DFT results

formula  space group  method  EFG tensor eigenvalue Vzz for Ba [×10²¹ V/m²]  asymmetry parameter η of the Ba EFG tensor  magnitude of the Ba quadrupole coupling constant [MHz]  highest ν_NQR(Ba) [MHz]  EFG tensor eigenvalue Vzz for In [×10²¹ V/m²]  asymmetry parameter η of the In EFG tensor
BaAu4In4  P42/nmc  DFT (r2SCAN)  -5.04  0.00  28.8  14.4  3.78  0.14